Formula, System, Method, Remark, Result
am-Al2O3 with a surface OH concentration of 7.2 per nm², "surface Al atom (bonded to 4 O, and to N of the adsorbate; 1.7 Å below the adsorbate-free surface's top heavy atom) beside intact adsorbed ZrCp(NMe2)3, θ = 0.45 nm⁻²", HSE06 ΔSCF on r²SCAN+rVV10 geometries, "its lab check passed, but had no case like this; one small patch, and a learned potential made the glass; the surface is metastable, as it has a lower form; at best metastable, as a reacted form is lower; a bond of the surface opens", ΔBE(Al 2p3/2) vs. the substrate peak 0.31 eV
"AlN(0001), with three F for every four top Al atoms", "surface Al atom (bonded to 3 N; 2.0 Å below the adsorbate-free surface's top heavy atom) beside intact adsorbed SiH2Cl2, coverage 1.00 per nm²", PBEsol ΔSCF on r²SCAN+rVV10 geometries, "its lab check passed, but had no case like this; the slab has an unscreened polarization field; the slab's own field lowers the top's lines by roughly 0.55 eV against the substrate's; at best metastable, as a reacted form is lower; a bond of the surface opens", ΔBE(Al 2p3/2) vs. the substrate peak 0.68 eV
α-quartz SiO2(10-10) (vicinal silanol density 7.6 nm⁻²), "Al atom (in C2H6Al; bonded to 2 C, and to 2 O of the surface) of the adsorbed product of the step O-H* + AlMe3 → O-AlMe2* + CH4, θ = 0.76 nm⁻²", HSE06 ΔSCF on r²SCAN+rVV10 geometries, not checked against measurements; the product may have lower forms, binding-energy shift ΔEB of the Al 2p3/2 level relative to Al with 3 C neighbors in gaseous Me3Al -0.45 eV